First-principles data

alpha-Bi2Se3, nanosheet, 1 layer thick by r²SCAN+D3(BJ) → ionization energy 6.2 eV
ordered AlP0.8As0.2(100) (space group Imm2, No. 44), 5.8 Å thin film by PBE+D3(BJ) → ionization energy 5.5 eV
orthorhombic Cu2GeSe3(100) (space group Imm2, No. 44), 10.1 Å thin film by r2SCAN → ionization energy 5.1 eV
GaAl2Sb3(100) (space group Imm2, No. 44), 8.7 Å thin film by HSE06@PBE → ionization energy 5.0 eV
BN (space group P-6m2), sheet, 1 layer by WC → ionization energy 5.9 eV
CuPt-ordered GaAs0.5Sb0.5(11-20) (space group R3m, No. 160), 6.2 Å thin film by PBE → ionization energy 4.6 eV
yellow TlI, nanosheet, layer count 4 by LDA → ionization energy 5.3 eV; vs expt.: TlI (Cmcm): ionisation energy = 5.6 eV (p-type)
anti-CdCl2-type Cs2O(11-20), 8.3 Å thin film by PBEsol → ionization energy 2.1 eV